Calculated properties

Compound & Theory & Remark & log10(k$_f$/s⁻¹) at 200 °C & log10(k$_f$/s⁻¹) at 300 °C & log10(k$_f$/s⁻¹) at 400 °C & Base-10 logarithm of the per-site reverse rate constant in s⁻¹ at 300 °C and unit coverages & log10 of the reaction probability per incident gas molecule at 300 °C \\
\hline
*RuO$_4$ → *RuO$_3$ + *O over Ru(10$\bar{1}$1) & harmonic transition-state theory on rev-vdW-DF2 & this method missed its lab check on barriers; it probably has a faster way to split & 11.3 & 11.5 & 11.7 & 7.4 & 0.0 \\